compound, space group, case, method, lattice constant a [Å], unit-cell edge length c [Å], average distance from the dopant site to its 4 nearest neighbors [Å], change in average atomic volume [%]
Pd3Se4, I41/amd, "Te substituting for Se, 1 in 16", DFT-r2SCAN, 7.477, 10.63, 2.629, 1.288